(ClF)(Cl2)2 in Cm / r2SCAN+rVV10 / electron DOS effective mass 5.3 m0 / effective density of states at the conduction band edge at 300 K 3e+20 cm⁻³ / E_CB2 − E_CB1 0.21 eV / valence-band hole effective mass 3.9 m0 / DOS effective mass m*_DOS (holes) 6.4 m0 / VB effective density of states at 300 K 4.1e+20 cm⁻³
monoclinic Ni2Na2TeO6 in C2/m, No. 12 / r2SCAN+U / electron DOS effective mass 0.48 m0 / effective density of states at the conduction band edge at 300 K 8.5e+18 cm⁻³ / splitting between the lowest CB and the next like-spin CB 1.14 eV / valence-band hole effective mass 9.0 m0 / DOS effective mass m*_DOS (holes) 12 m0 / VB effective density of states at 300 K 1.1e+21 cm⁻³
monoclinic CsNbP2O8 in C2/m, No. 12 / DFT-r2SCAN / electron DOS effective mass 2.5 m0 / effective density of states at the conduction band edge at 300 K 9.8e+19 cm⁻³ / E_CB2 − E_CB1 0.13 eV / valence-band hole effective mass 5.5 m0 / DOS effective mass m*_DOS (holes) 8.3 m0 / VB effective density of states at 300 K 6e+20 cm⁻³
LaAlMoO6 in P312 / DFT-r2SCAN / electron DOS effective mass 1.4 m0 / effective density of states at the conduction band edge at 300 K 4.1e+19 cm⁻³ / E_CB2 − E_CB1 0.53 eV / valence-band hole effective mass 3.4 m0 / DOS effective mass m*_DOS (holes) 3.8 m0 / VB effective density of states at 300 K 1.8e+20 cm⁻³